DFT results

HSE06 hybrid DFT predicts that the complex formed by a nitrogen dopant on an oxygen site and a gallium dopant on a tin site in rutile stannic oxide (charge -1, spin 1/2, about C2v symmetry, nucleus: Sn with 6 O at 2.04 to 2.07 Å, 4.76 Å from the atom with the most spin) (remark: the isotropic part lacks core polarization) has a principal ¹¹⁹Sn hyperfine value (smallest in size) of 27.6 MHz, a principal ¹¹⁹Sn hyperfine value (middle in size) of 27.7 MHz and a principal ¹¹⁹Sn hyperfine value (largest in size) of 29.8 MHz.